Computed values

compound, symmetry, case, functional, remark, result
Sr2HgGe, "Fm-3m, cubic", "Ar_i⁰, 32-atom cell", B1WC, doubtful, theoretical widest gap near the Fermi level 0.315 eV; theoretical gap between filled and empty levels 0.315 eV
BaZn2O3, "Immm, orthorhombic", "In_Zn, 25% In", DFT-HSE06, -, theoretical widest gap near the Fermi level 2.064 eV; theoretical gap between filled and empty levels 0.000 eV
Sc2NiIn2Sn4, Cmmm, "(100) surface, 4.2 Å film", DFT-r2SCAN, -, theoretical band gap 0.00 eV
Hg2InAlCl4, "Cm, monoclinic", "V_In⁰, 32-atom cell", r2SCAN+D3(BJ), -, theoretical widest gap near the Fermi level 1.501 eV; theoretical gap between filled and empty levels 0.000 eV
MgLaAu4Zn2, R-3m, "neutral Mg vacancy, 32-atom cell", DFT-PBEsol, -, density of states within about 0.4 eV of the Fermi level 0.430 states/eV per atom
Rb2AgNbS4, Fddd, "(010) surface, 6.8 Å film", DFT-r2SCAN, -, theoretical smallest direct gap 2.452 eV
TaMoCuAl8, "Cm, monoclinic", "Mo_Al⁰ (next to 7 Al, 3 Cu and 2 Mo), 33-atom cell", DFT-PBEsol, -, density of states within about 0.4 eV of the Fermi level 0.351 states/eV per atom
Zr2SSe2Te, Cm, "sheet, 2 layers", HSE06+D3(BJ), -, theoretical band gap 0.39 eV
Bi2Sb2S3Se3, -, "neutral S-on-Bi antisite (3-fold site) in a sheet, 30-atom cell", DFT-PBEsol, doubtful: it relaxed to a cell whose proportions differ from the given one's by over 8%, net spin moment of the cell 1 μB; largest spin moment on one atom 0.187 μB
TiS2, "I41/amd, tetragonal", "Sn_Ti, 1 in 8", DFT-HSE06, doubtful: it includes the strain energy of another functional's geometry, substitution energy 3.55 eV
Ru7Rh2Ni, "P3m1, trigonal", "Co_Ru (site 5 of 7), 14.3% Co", DFT (LDA), -, density of states within about 0.4 eV of the Fermi level 1.118 states/eV per atom; spin polarisation near the Fermi level -0.72 %; net spin moment of the cell 1.561 μB; largest spin moment on one atom 1.284 μB
PtNiAgAl3, "P3m1, trigonal", "(11-20) facet, 8.6 Å film", DFT-PBEsol, -, surface energy 1.44 J/m²